Within PBEsol, In4SiGeS2Te4 (Amm2) (at 1 GPa) is found to have a d_max from Si to its first coordination shell of 2.331 Å and a volume strain εV of -2.140 %.